DFT results

La3Ru2Sn3(100) in C2/m; r²SCAN (remark: on the LaSn side of (100), next to La and Sn); N2 dissociation barrier relative to the adsorbed molecule at the r2SCAN level 0.67 eV; dissociative adsorption barrier of gas-phase N2 (r2SCAN) 0.90 eV; N2 dissociated-state energy with the fragments next to each other (r2SCAN meta-GGA) -0.93 eV
Na3AgSe2 in Ibam; r²SCAN; lowest E_f (antisite pair) 0.47 eV